Simulation summary

Q: What does r²SCAN give for MoTe2, doped with 10^20.52 cm⁻³ Nb, grown at 650 °C with anion share 0.3 (remark: an upper limit)?
A: The log10 of the compensating charge per cm³ is 12.

Q: What does r²SCAN give for AlP doped to 10^16.4 cm⁻³ with cadmium, grown at 550 °C in 10^−3.5 bar of hydrogen with the anion chemical potential a fraction 0.8 of the way from the anion-poor to the anion-rich limit, and subsequently annealed at 350 °C (remark: an upper limit)?
A: The log10 of the compensating charge per cm³ is 12.